Computed values

Task: estimate the DFT-r2SCAN result for ordered Hf0.5Ti0.5O2 (space group #141).
Answer: elastic constant C33 387.0 GPa, elastic constant C44 20.28 GPa, νH 0.395, aggregate compressional wave velocity VP 6.476 km/s, transverse acoustic velocity vT in polycrystalline form 2.703 km/s and Debye temperature derived from elastic moduli 396.9 K

Q: What does PET-OMat-S (machine-learned potential) give for ordered Y3ZnAl1.5In0.5 (space group #107)?
A: The enthalpy of formation is -0.43 eV/atom.

Q: What does DFT-PBEsol give for PtZn2O4 (space group #65)?
A: The Debye temperature derived from elastic moduli is 367.4 K.

Q: What does DFT-PBEsol give for AlRu3Nb4 (space group #123)?
A: The K0 is 198 GPa.